Q: What does LDA give for Hf3 O8 Zr1 (Cm) (remark: doubtful: it includes the strain energy of another functional's geometry)?
A: The ΔH_f is -3.88 eV atom⁻¹.

Q: What does SevenNet-l3i5 (machine-learned potential) give for Zr2CN (Fmmm)?
A: The ΔH_f is -1.35 eV atom⁻¹.